Simulation summary

| Formula | Symmetry | Functional | Remark | Formation energy [eV/atom] | experimental value |
|---|---|---|---|---|---|
| Ga2AlPSb2 | I-4m2 | r2SCAN meta-GGA | - | -0.27 | - |
| PbGe2Si5 | Pmm2 | DFT-LDA | - | 0.18 | - |
| Cs2PuCl6 | P-3m1 | TM | doubtful: it includes the strain energy of another functional's geometry | -2.13 | formation enthalpy -1982 kJ/mol (single crystal, 298.15 K) |
| BaAl2Zn2 | I4/mmm | HSE06 hybrid DFT | - | -0.25 | - |
| KLiCu2Br4 | I222 | GGA-PBEsol | - | -1.02 | - |
| InGaB2N4 | R3m | PET-MAD-S 1.6 (machine-learned potential) | - | -0.27 | - |
| ZrSnSi2CGe3 | Cm | DFT-LDA | doubtful: it includes the strain energy of another functional's geometry | 0.20 | - |
| Ta3W6Nb2Mo | Immm | GGA-PBEsol | - | -0.09 | - |
| RuNiCuAl3 | P4mm | r2SCAN meta-GGA | - | -0.58 | - |
| Ga3InNAs3 | Pmm2 | r2SCAN meta-GGA | - | -0.22 | - |
| CsInS2 | I4/mcm | PET-OMAD-S (machine-learned potential) | - | -0.95 | - |
| AgBGeO4 | I-4 | GGA-PBEsol | - | -1.62 | - |
| Li3Ag2HgAt6 | P31m | PET-MAD-S 1.6 (machine-learned potential) | - | -0.72 | - |
| Ta10CoRh | I4/mmm | PET-OMat-S (machine-learned potential) | - | -0.11 | - |
| Hg4SSe2Te | R3m | DFT-LDA | - | -0.23 | - |
| Al3N2P | I-4m2 | GGA-PBEsol | - | -0.93 | - |